Simulation summary

Task: estimate the GFN1-xTB (tight binding) result for AlB5N3As3 (Cm, #8).
Answer: lowest optical phonon frequency at Γ (imaginary shown as negative) 162.0 1/cm

Q: What does PBE give for TaNb2P3 (I4/mmm)?
A: The formation energy per atom is -0.6 eV atom⁻¹.